Calculated properties

We ran HSE06 on Zr on the Hf site paired with C on the O site in o-HfO2 in Pca2_1 (charge -1, spin 1/2, on the O site with 4 Hf at a mean 2.18 Å, about C1 symmetry, nucleus: O with 3 Hf at 2.08 to 2.12 Å, 4.26 Å from the atom with the most spin) (remark: this charge is never the stable one; the electron may be partly the host's own) and found that its ¹⁷O isotropic hyperfine coupling constant is -10.0 MHz, its A_dip(¹⁷O) (A∥ = A_iso + 2A_dip) is -2.79 MHz, its electric quadrupole interaction constant eQV_zz/h of O-17 is 1.85 MHz, its η_Q is 0.55, its Voronoi atomic spin population ρ is 0.016 electrons and its s contribution to the site's PAW-sphere spin magnetisation is 0.001 electrons.
We ran HSE06 on Ga on Al's site next to a vacancy of O in α-Al2O3 in R-3c (charge -1, spin 1/2, about C1 symmetry, nucleus: O with 3 Al at 1.82 to 1.91 Å and 1 Ga at 2.18 Å, 2.18 Å from the atom with the most spin) and found that its ¹⁷O isotropic hyperfine coupling constant is -40.6 MHz, its A_dip(¹⁷O) (A∥ = A_iso + 2A_dip) is -3.54 MHz, its electric quadrupole interaction constant eQV_zz/h of O-17 is 1.86 MHz, its η_Q is 0.26, its Voronoi atomic spin population ρ is 0.027 electrons and its s contribution to the site's PAW-sphere spin magnetisation is 0.004 electrons.
We ran PBEsol on HSE06 geometries on Nb on the Zr site paired with Cl on the O site in baddeleyite (ZrO2) (charge +1, spin 1/2, on the O site with 3 Zr at a mean 2.09 Å, about C1 symmetry, nucleus: O with 2 Zr at 2.08 to 2.10 Å and 1 Nb at 2.11 Å, 2.11 Å from the atom with the most spin) and found that its ¹⁷O isotropic hyperfine coupling constant is 2.82 MHz, its A_dip(¹⁷O) (A∥ = A_iso + 2A_dip) is -4.51 MHz, its electric quadrupole interaction constant eQV_zz/h of O-17 is -2.28 MHz and its Voronoi atomic spin population ρ is 0.046 electrons.